## α-cristobalite SiO2(101) with 4.9 single silanols per nm², band of the antisymmetric C-H stretch of CH3 bonded to N (the higher in wavenumber of 2 such; 5 modes per cell) at the reacting site before the step O-Mo(NMe2)3* → O-MoH(NMe2)2* + MeN=CH2 (earlier: Mo(NMe2)4 binds at O-H and loses NMe2 as HNMe2), 1.6 nm² cell
r2SCAN+rVV10 results
remark: such values missed their lab check in r2SCAN+rVV10
harmonic band position averaged over modes with intensities as weights: 3102 1/cm
fundamental frequency in the Morse oscillator model: 2971 1/cm
harmonic wavenumber ν̃ of the deuterated analogue (D instead of H): 2296 1/cm